DFT results

r2SCAN+rVV10 gives Nb₂CrSe₄ (C2/m, #12) a ΔEf of -0.97 eV/atom.

r2SCAN predicts that HfGaScO₅ (I4/mmm, #139) has a ΔEf of -3.10 eV/atom.

r2SCAN gives hyperkagome Ir₃Na₄O₈ a ΔEf of -1.27 eV/atom.

r2SCAN predicts that Sn₃PtTa₂ (Cmmm, #65) has a ΔEf of -0.03 eV/atom.